First-principles data

PBEsol predicts that CuAl₂AsSe₂ [I4̄m2, tetragonal] (remark: doubtful) has a static dielectric constant of 10.8.

HSE06 gives KZn₂AlS₄ [I4̄2m, tetragonal] a computed energy gap of 2.87 eV.